First-principles data

1. single Cu adatom on Sn-substituted Ta(110) (Sn in 1/4 of the top layer): r²SCAN+rVV10 (remark: the added element's arrangement is assumed) distance to the nearest Ta atom (at the easiest hop's saddle) 2.43 Å, height above the clean surface's outermost atom (at the easiest hop's saddle) 1.62 Å, Bader charge (at the easiest hop's saddle) -0.29 e, magnitude of its Hirshfeld spin moment (at the easiest hop's saddle) 0.00 μB